DFT results

## Ba3ZnO4 in Pnma
HSE results
formation energy: -2.2 eV per atom

## NeY₄Hf₄N₇ in R3m, treated as non-magnetic
r²SCAN results
formation energy: -1.4 eV per atom